Calculated properties

Crystal	System	Functional	Remark	Binding energy (positive if bound) relative to interstitial F 5.1 Å into the GaN, Fermi level at mid-gap of GaN [eV]	Energy gained by moving F from an interstitial site 5.1 Å into GaN to the bound site, E_F at the conduction-band edge of GaN [eV]
an N dangling bond (backed by three Ga) with added F near the interface of HfO2 on GaN(0001)	1.2 Å into the GaN from interface 2, the N face, (000-1), of GaN against HfO2	r2SCAN	one site in one model; the site was built around H, so may be tight; a lower structure may be missing; the passivant doesn't stay bonded at the defect; the defect moves or rebonds away from this site; its depth differs with its charge; not checked against measurements	2.43	2.43